First-principles data

Formula, Case, Theory, Remark, Result
reaction MoH2(EtCp)2* → MoH2(cyclo[C(CHCH3)CHCHCHCH])(EtCp)* + H* on Mo(110) precovered with 9.1 NH per nm², periodic surface cell of 1.75 square nanometres, harmonic transition-state theory on r2SCAN+rVV10//rev-vdW-DF2, "the same calculation in rev-vdW-DF2 missed its lab check on clean surfaces' barriers; the layer has a lower arrangement that the search missed; the layer rearranges into a higher form than its reference, and a lower one may exist; may be too fast, as any rise to the separated fragments isn't counted", "log10 of the reaction probability per collision from the gas (300 °C, if the layer doesn't block it) 0.0"
reaction Ir(EtCp)(cod)* → Ir(cyclo[C(CHCH3)CHCHCHCH])(cod)* + H* on Ir(211) precovered with 1.1 (EtCp) per nm², "1.82 nm² cell, cod: 1,5-cyclooctadiene", harmonic transition-state theory on r2SCAN+rVV10//rev-vdW-DF2, "the same calculation in rev-vdW-DF2 missed its lab check on clean surfaces' barriers; the layer rearranges into a higher form than its reference, and a lower one may exist; the search may have missed a lower arrangement of the layer; any barrier to entering the layer is left out; may be too fast, as any rise to the separated fragments isn't counted", "log10 of the reaction probability per collision from the gas (300 °C, if the layer doesn't block it) 0.0"
the reaction Si2H6* → SiH3SiH2* + H* on Ru(0001) precovered with 5.9 Cl per nm², 1.02 nm² cell, harmonic transition-state theory on RPBE//rev-vdW-DF2, -, "log10 of the reaction probability per collision from the gas (300 °C, if the layer doesn't block it) 0.0"
reaction Rh(MeCp)(chd)* → Rh(cyclo[C(CH2)CHCHCHCH])(chd)* + H* on Rh(100), "chd: 1,3-cyclohexadiene", harmonic transition-state theory on RPBE//rev-vdW-DF2, -, log10 of the reaction probability per collision from the gas (300 °C) -9.0